At the PBEsol level, orthorhombic MgZn2Al3 [Cmmm, orthorhombic] shows an elastic Debye temperature of 375.8 K.
According to PBEsol, orthorhombic ordered ScAs0.25Sb0.75 [Cmmm, orthorhombic] has an elastic Debye temperature of 318.2 K.